First-principles data

At the DFT (LDA) level, tetragonal Mg3Ge2 in P43212 (remark: doubtful: it includes the strain energy of another functional's geometry) shows a formation enthalpy of -0.17 eV per atom. According to vdW-DF, monoclinic Ba2SrAg3O6 in C2/m has a formation enthalpy of -1.79 eV per atom. At the r²SCAN+rVV10+SOC level, tetragonal TaRuAu in I4mm shows a formation enthalpy of -0.24 eV per atom. According to DFT-HSE06, Mg4In5Ga in P4/mmm (remark: doubtful: it includes the strain energy of another functional's geometry) has a formation enthalpy of -0.09 eV per atom. At the vdW-DF2 level, monoclinic Cu2Sb2Se5 in C2/m shows a formation enthalpy of -0.16 eV per atom. At the vdW-DF-cx level, monoclinic In2GaP3 in Cm (remark: doubtful: it includes the strain energy of another functional's geometry) shows a formation enthalpy of -0.22 eV per atom. According to DFT-PBEsol, monoclinic Ti3TaNb in C2/m has a formation enthalpy of 0.05 eV per atom. At the DFT (LDA) level, trigonal BaBi2O6 in P-31m shows a formation enthalpy of -1.56 eV per atom.